DFT results

Q: What does DFT-PBEsol give for AgCuBi (I4/mmm)?
A: The mean atomic volume is 19 Å3/atom.

Q: What does DFT-PBEsol give for Ti2NbVSi4 (Pmmm)?
A: The mean atomic volume is 14 Å3/atom.

Q: What does SevenNet-0 (machine-learned potential) give for La2Zr2S7 (Fd-3m)?
A: The mean atomic volume is 25 Å3/atom.

Task: estimate the MS-B86bl result for YbMn2Pb2 (I4/mmm) (remark: not the ground state; doubtful: it relaxed to a cell whose proportions differ from the given one's by over 8%).
Answer: mean atomic volume 25 Å3/atom